| compound | symmetry | system | method | remark | result |
|---|---|---|---|---|---|
| Ca2Mn2O2SSe | P1 | neutral O vacancy (site 2 of 2), 32-atom cell | r²SCAN | - | total magnetization of the cell 0.000 μB; largest atomic spin magnetic moment 4.056 μB |
| SnS2 | C2/m | Bi substituting for S, 1 in 24 | rVV10 | - | total magnetization of the cell 1 μB; largest atomic spin magnetic moment 0.354 μB |
| calcite-type FeBO3 | R-3c | Co substituting for Fe, 1 in 8 | PBEsol+SOC | doubtful: the moment doesn't fit the electron count, so bands are partly filled on this k-mesh | total magnetization of the cell 2.821 μB; largest atomic spin magnetic moment 3.815 μB; max. abs. orbital moment on a single atom 0.038 μB |
| Y₃ScO₆ | Cmc2₁, No. 36 | neutral fluorine at an interstitial site, calculated in a cell of 40 atoms | HLE17 | - | total magnetization of the cell 0.997 μB; largest atomic spin magnetic moment 0.151 μB |
| Ga₂AlP₃ | P4̄m2, No. 115 | neutral missing gallium atom (site 2 of 3), calculated in a cell of 48 atoms | r2SCAN+D3(BJ)-ATM | doubtful | total magnetization of the cell 0.169 μB; largest atomic spin magnetic moment 0.025 μB |
| Mg₂CdZnO₄ | Pm, No. 6 | neutral missing magnesium atom (site 1 of 4), calculated in a cell of 32 atoms | r²SCAN | - | total magnetization of the cell 2 μB; largest atomic spin magnetic moment 0.546 μB |
| zinc selenide | R3m, No. 160 | neutral missing zinc atom (site 2 of 4), calculated in a cell of 32 atoms | r²SCAN | doubtful | total magnetization of the cell 0.294 μB; largest atomic spin magnetic moment 0.040 μB |
| CoMnO₃ | R3̄, No. 148 | vanadium incorporated on the manganese sublattice, substitution level 1/8 | r²SCAN | - | total magnetization of the cell 2 μB; largest atomic spin magnetic moment 2.620 μB |
| MgLu₂TiO₆ | P2₁/c, No. 14 | neutral lithium at an interstitial site, calculated in a cell of 40 atoms | r²SCAN | - | total magnetization of the cell 1 μB; largest atomic spin magnetic moment 0.499 μB |
| Mg₂Zn₄S₅Se | Cm, No. 8 | neutral missing magnesium atom (site 1 of 2), calculated in a cell of 36 atoms | PBEsol | doubtful: the moment doesn't fit the electron count, so bands are partly filled on this k-mesh | total magnetization of the cell 0.999 μB; largest atomic spin magnetic moment 0.155 μB |
| Hf3Sn2S5Se5 | P3m1 | Ga substituting for Sn (site 2 of 2), 1 in 6 | rVV10 | doubtful | total magnetization of the cell 0.147 μB; largest atomic spin magnetic moment 0.033 μB |
| spinel magnesium orthogermanate | - | platinum incorporated on the germanium sublattice, substitution level 1/8 | PBEsol | - | total magnetization of the cell 2 μB; largest atomic spin magnetic moment 0.860 μB |
| Ba₅B₄O₁₀F₂ | C2/c, No. 15 | beryllium incorporated on the boron sublattice (site 2 of 2), substitution level 1/8 | PBEsol+SOC | - | total magnetization of the cell 1 μB; largest atomic spin magnetic moment 0.414 μB; max. abs. orbital moment on a single atom 0.002 μB |
| InAlSe3 | Cmc21 | neutral Se-on-Al antisite, 30-atom cell | r2SCAN+D4 | - | total magnetization of the cell 1 μB; largest atomic spin magnetic moment 0.318 μB |
| B2 RuAl | Pm-3m | Mn substituting for Al, 1 in 16 | r²SCAN | doubtful | total magnetization of the cell 1.835 μB |
| tetragonal strontium hafnate | - | iridium incorporated on the strontium sublattice, substitution level 1/6 | PBEsol | - | total magnetization of the cell 3 μB |
| wurtzite cadmium selenide | P6₃mc, No. 186 | manganese incorporated on the cadmium sublattice, substitution level 1/18 | PBEsol | - | total magnetization of the cell 5 μB; largest atomic spin magnetic moment 4.226 μB |
| SrHfV₂O₈ | P3̄m1, No. 164 | neutral missing oxygen atom (1-fold site), calculated in a cell of 36 atoms | r2SCAN+D3(BJ)-ATM | - | total magnetization of the cell 2 μB; largest atomic spin magnetic moment 1.284 μB |
| CuZnP₂O₇ | C2, No. 5 | neutral copper antisite on the phosphorus site, calculated in a cell of 33 atoms | r2SCAN+D4 | - | total magnetization of the cell 5 μB; largest atomic spin magnetic moment 0.982 μB |
| Ba3V2O8 | R-3m | P substituting for O (5-fold site), 12.5% P | PBEsol | - | total magnetization of the cell 1 μB; largest atomic spin magnetic moment 0.409 μB |
| HgZn₄S₂Te₃ | Cm, No. 8 | antimony incorporated on the zinc sublattice (site 1 of 4), substitution level 1/12 | r²SCAN | - | total magnetization of the cell 1 μB; largest atomic spin magnetic moment 0.271 μB |
| lonsdaleite silicon | - | substitutional vanadium atom, substitution level 1/36 | PBEsol | doubtful: the moment doesn't fit the electron count, so bands are partly filled on this k-mesh | total magnetization of the cell 1.148 μB; largest atomic spin magnetic moment 1.097 μB |
| B20 ruthenium monosilicide | - | iron incorporated on the silicon sublattice, substitution level 1/16 | PBEsol+U | - | total magnetization of the cell 4.015 μB; largest atomic spin magnetic moment 3.511 μB |
| zinc-blende ZnS | - | rhenium incorporated on the zinc sublattice, doped with 25% rhenium | PBEsol | doubtful: the moment doesn't fit the electron count, so bands are partly filled on this k-mesh | total magnetization of the cell 0.759 μB; largest atomic spin magnetic moment 0.321 μB |